crystal; space group; system; method; electronic density of states near the Fermi level (within about 0.2 eV) [states/eV per atom]
CoSi(001) slab; P21/c; 9.0 Å film; WC; 0.483
LaCu2; -; (110) film, about 13 Å thick, with Au for the outermost Cu; BEEF-vdW; 0.709